At the r²SCAN level, AgPSe (space group Pnma) shows a formation energy of -0.08 eV/atom.
At the r2SCAN+rVV10 level, Ge2Se3 (space group P21/c) shows a formation energy of -0.16 eV/atom.
According to r²SCAN, Y12Cu5Bi (space group Immm) has a formation energy of -0.24 eV/atom.
At the r²SCAN level, CoIrBe2 (space group Fm-3m) shows a formation energy of -0.42 eV/atom.